amorphous InGaZnO4 of low density (5.53 g/cm³), H atom (neighbours Ga at 1.63 Å (which has 4 O), In at 2.15 Å (5 O); nearest O at 2.49 and 2.53 Å) at an O vacancy holding two H (charge 0; as two H on metals; the missing O was bonded to 2 In, 1 Ga and 1 Zn; nearest metals Ga at 1.7 Å, Zn at 2.1 Å, In at 2.5 Å, In at 2.8 Å and Ga at 2.9 Å) by HSE06 on r²SCAN geometries (remark: such values missed their lab check, which had only other elements; a learned potential made the glass) => quadrupole coupling C_Q of ²H 0.076 MHz, field-gradient asymmetry η 0.09
amorphous In-Ga oxide (In:Ga = 2:1), O atom (bonded to 1 In and 3 Ga; 3.96 Å from the defect) at interstitial H (charge -1; as H on metal; nearest metals In at 1.9 Å, In at 1.9 Å, Ga at 2.5 Å, Ga at 2.6 Å and In at 3.2 Å) by DFT-r2SCAN (remark: not checked against measurements; a learned potential made the glass; usually not the lowest form at this charge; includes a lasting rearrangement of the glass; without the cell's charged background, about 0.2 eV higher per unit of positive charge; with the core hole its sign may differ) => initial-state O 1s binding-energy shift (relative to its element's mean in the defect-free film) 0.21 eV, initial-state O 1s binding-energy shift (relative to the same atom without the defect) -0.26 eV